Computed values

1. fcc Co, (001) surface plane, t_film = 8.7 Å: DFT-PBEsol surface energy γ 2.98 J m-2 [measured: Co (Fm-3m): mean surface energy = 1.95 J/m² (solid at melting point)]
2. Hf2MoWO10 [Cm], neutral Hf vacancy (site 1 of 2), 28-atom cell: DFT-PBE (remark: doubtful: the average over energy may be far from the value at the Fermi level itself, and can even change the other way) density of states N(E) averaged over approximately EF ± 0.4 eV 0.050 states/eV per atom
3. intermetallic Cu₂Al₃ [P-1], neutral vacant Cu site, simulation box of 35 atoms: DFT-PBEsol avg. 1NN radial relaxation around the defect (+ outward, − inward) -0.018 angstrom, largest displacement magnitude among host-lattice atoms 0.159 angstrom
4. magnesium oxide MgO, (110) surface plane, t_film = 10.4 Å: MACE-MPA-0 (machine-learned potential) surface energy γ 1.99 J m-2 [measured: MgO (Fm-3m): mean surface energy = 1 J/m² (298 K)]
5. As₂Si₃O₉ [P6₃/m]: DFT-HSE06 theoretical lowest direct bandgap 6.545 eV
6. CuPt-ordered InAs₀.₅Sb₀.₅, (11-20) surface plane, t_film = 4.4 Å: DFT (LDA) EA 3.88 eV
7. InGaSbAs [P3m1], (11-20) surface, 8.6 Å film: DFT (LDA) ionization potential 4.98 eV
8. IrNiCu [P3m1]: PET-OMat-S (machine-learned potential) cell volume per atom 12.7 Å³/atom
9. TiZrCN [P4mm], B substituting for C (next to 5 Ti and 1 Zr), 1 in 8: DFT (LDA) density of states N(E) averaged over approximately EF ± 0.4 eV 0.248 states/eV per atom
10. β′-ZnAg, neutral B interstitial, simulation box of 32 atoms: DFT-PBE largest displacement magnitude among host-lattice atoms 0.449 angstrom
11. ordered Hf₀.₅Zr₀.₅O₂ [P-4m2], Bi atom occupying a Hf lattice site, 12.5% Bi substitution: DFT-PBE net spin magnetic moment per cell 1 μB, maximum local spin moment 0.212 μB
12. intermetallic Co₂PdNi [Pmmm], (110) surface plane, t_film = 4.2 Å: DFT-PBE net magnetization 1.19 μB/atom
13. ordered MnSi₀.₅Ge₀.₅ [P2₁], (001) surface plane, t_film = 4.6 Å: DFT-PBE net magnetization 1.19 μB/atom
14. Cu₂NI [I-4m2], (100) surface plane, t_film = 7.1 Å: DFT (LDA) surface energy γ 0.47 J m-2
15. 2H-SiC [P63mc], (10-10) surface, 8.0 Å film, hydrogen-capped: DFT-PBE theoretical VBM–CBM gap 3.10 eV [measured: bulk SiC (2H, P63mc): band gap = 3.3 eV (298 K, indirect, approximate)]
16. In₃PAsSb [P3m1], (11-20) surface plane, t_film = 4.4 Å: SevenNet-0 (machine-learned potential) surface energy γ 0.32 J m-2
17. Cs₂PtClF₅ [I4mm]: DFT-PBEsol heat of formation -2.04 eV atom⁻¹
18. calcium beryllium arsenide CaBe₂As₂ [P-3m1], (11-20) surface plane, t_film = 7.7 Å: DFT-r2SCAN ionization potential 4.26 eV
19. intermetallic TiAl [P-3m1]: DFT-PBE cell volume per atom 16.9 Å³/atom
20. D022 TaAl₃ [I4/mmm], (100) surface plane, t_film = 7.7 Å: EAM (force field) surface energy γ 1.04 J m-2
21. titanium vanadium silicide TiVSi₄ [P2₁/m]: DFT-PBE minimum nearest-neighbour distance 2.407 angstrom
22. Ca₃SSe₂ [P-6m2], (11-20) surface plane, t_film = 8.2 Å: HSE06@PBE theoretical lowest direct bandgap 3.273 eV
23. thorium cobalt silicide ThCoSi₃ [I4mm], As atom occupying a Si lattice site (5-fold site), 1 of 15 replaced: DFT-PBEsol (remark: doubtful: the average over energy may be far from the value at the Fermi level itself, and can even change the other way) density of states N(E) averaged over approximately EF ± 0.4 eV 0.382 states/eV per atom
24. chromium silicide CrSi [P2₁3], neutral vacant Cr site, 32-atom simulation cell, Cr-rich chemical potentials: revTPSS (remark: doubtful: it includes the strain energy of another functional's geometry) formation energy 1.88 eV
25. magnesium manganese tin germanide MgMn₆Sn₃Ge₃ [P-6m2]: DFT-PBEsol cell volume per atom 15.4 Å³/atom
26. Co3Al8 [C2/m]: DFT-PBEsol theoretical VBM–CBM gap 0.00 eV
27. intermetallic SrLiAl [P6₃/mmc]: DFT-PBE (remark: doubtful) density of states N(E) averaged over approximately EF ± 0.4 eV 0.712 states/eV per atom
28. yttrium scandium silicide Y₂Sc₂Si₃ [P-6m2], (11-20) surface plane, t_film = 7.1 Å: DFT-PBE WF 3.35 eV
29. palladium silicide PdSi [P2₁3]: WC (remark: doubtful: it includes the strain energy of another functional's geometry) heat of formation -0.42 eV atom⁻¹ [measured: PdSi (Pnma): formation enthalpy = -57.8 kJ/mol]
30. ordered HfSe₁.₅Te₀.₅ [P3m1], P atom occupying a Se lattice site (site 3 of 3), 1 of 12 replaced: PBE+D3(BJ) a 3.737 angstrom, cell length c 12.29 angstrom, doped-site bond distance d_avg, averaged over the 3 nearest neighbours 2.536 angstrom, relative variation of the volume per atom -1.874 %
31. ruthenium palladium nickel germanide RuPd₂NiGe₂ [P-4m2], (001) surface plane, t_film = 19.5 Å: DFT-PBEsol (remark: doubtful: it includes the strain energy of another functional's geometry) surface energy γ 1.38 J m-2
32. Ga2TeSe [P63mc], sheet, 1 layer: DFT (LDA) hole eff. mass (directional harmonic avg.) 0.183 m0